| Formula | Symmetry | Method | Result |
|---|---|---|---|
| Sn2Ge4SiC | #42 | r²SCAN | average distance between Si and its 2 nearest neighbours 2.519 Å |
| Sn5SiC6 | #8 | GGA-PBEsol | average distance between Si and its 2 nearest neighbours 1.972 Å; average distance between Sn and its 2 nearest neighbours 2.243 Å |